Calculations on InGa2AlN2As2 [Pm] with RPA@r2SCAN yield a formation energy per atom of -0.24 eV/atom.
Calculations on BaSrZn2Sn2 [P-3m1] with HSE06 yield a volume per atom of 30.1 Å3/atom.
With r²SCAN, we obtain for TaWRu [Amm2] a formation energy per atom of -0.08 eV/atom.
Calculations on CsKPdCl4 [Pmmm] with LDA yield a bulk modulus B of 20 GPa.